{"formula": "Zr2IrAuSn2", "sg": "R3m", "case": "neutral Au vacancy, 24-atom cell", "xc": "DFT (PBEsol)", "mean outward shift of the defect site's first shell of neighbours [Å]": -0.126, "largest shift of a host atom [Å]": 0.198}
{"formula": "InAlAsSb", "sg": "R3m", "case": "neutral Sb-on-As antisite, under -1.2% of biaxial strain in the (0001) plane (on the ordered crystal's own axes), 28-atom cell", "xc": "DFT (PBE)", "mean outward shift of the defect site's first shell of neighbours [Å]": 0.138, "largest shift of a host atom [Å]": 0.168}
{"formula": "Si5P6O25", "sg": "R-3, no. 148", "case": "neutral vacancy on the Si sublattice (VSi) (site 3 of 3), 36-atom cell", "xc": "DFT (PBE)", "mean outward shift of the defect site's first shell of neighbours [Å]": -0.075, "largest shift of a host atom [Å]": 0.243}
{"formula": "InGaAsSb", "sg": "R3m", "case": "neutral In vacancy, 28-atom cell", "xc": "DFT (PBEsol)", "mean outward shift of the defect site's first shell of neighbours [Å]": -0.355, "largest shift of a host atom [Å]": 0.364}
{"formula": "Ge4Si3C", "sg": "R3m, no. 160", "case": "neutral Si-on-C antisite defect (SiC), 32-atom cell", "xc": "r2SCAN meta-GGA", "mean outward shift of the defect site's first shell of neighbours [Å]": 0.264, "largest shift of a host atom [Å]": 0.282}
{"formula": "GaAl6P5As2", "sg": "R3m", "case": "neutral Al vacancy (site 3 of 6), 42-atom cell", "xc": "DFT (PBE)", "mean outward shift of the defect site's first shell of neighbours [Å]": 0.006, "largest shift of a host atom [Å]": 0.051}
{"formula": "Cd6S3SeTe2", "sg": "P3m1, no. 156", "case": "neutral Se-on-Te antisite defect (SeTe) (site 1 of 2), 36-atom cell", "xc": "DFT-LDA", "mean outward shift of the defect site's first shell of neighbours [Å]": -0.134, "largest shift of a host atom [Å]": 0.138}
{"formula": "ordered In0.4Al0.6As0.2Sb0.8", "sg": "Cm, no. 8", "case": "neutral Sb-on-Al antisite defect (SbAl) (site 1 of 3), 30-atom cell", "xc": "DFT (PBE)", "mean outward shift of the defect site's first shell of neighbours [Å]": 0.252, "largest shift of a host atom [Å]": 0.261}